First-principles data

titanium cobalt silicide (Ti2Co3Si2) (space group R3m) / r2SCAN / interband ε2 (3 eV): 24 / interband ε2 (5 eV): 11